Compound & Case & Method & Remark & Core-level Ga 2p3/2 binding energy (from the vacuum level of the adsorbate-free surface, calibrated to one measured line) [eV] \\
\hline
clean surface of InGaZnO$_4$ in the amorphous phase & surface Ga atom (bonded to 3 O, and to N of the adsorbate; 1.8 Å below the adsorbate-free surface's top heavy atom; one of 2 alike) beside the adsorbed product of the step Ta(NMe2)5 → Ta(NMe2)4* + NMe2*, coverage 0.86 per nm² & PBEsol ΔSCF on r2SCAN+rVV10 geometries & its lab check passed, but had no case like this; one small patch, and a learned potential made the glass; its calibration, in a metal, may not carry over; the product may have lower forms & 1122.57 \\